Formula	Case	Functional	Remark	log10 of the net turnover frequency in s⁻¹ at 150 °C, neglecting competing reactions	log10 of the net turnover frequency in s⁻¹ at 250 °C, neglecting competing reactions	log10 of the net turnover frequency in s⁻¹ at 350 °C, neglecting competing reactions	log10 of the net turnover frequency in s⁻¹ at 450 °C, neglecting competing reactions
amorphous SiO2 with 4.1 OH per nm², carrying the product of O-H* + WCl5 → O-WCl4* + HCl	reaction WCl4* + H2 → WHCl3* + HCl, 1.45 nm² cell, gas at 10 Pa	transition-state theory on optB88-vdW//r2SCAN+rVV10	not checked against measurements; one patch of a glass that a learned potential made; the precursor's own reaction is doubtful; the saddle may be that of another motion; the slab has a lower form	-10.3	-7.2	-5.2	-3.8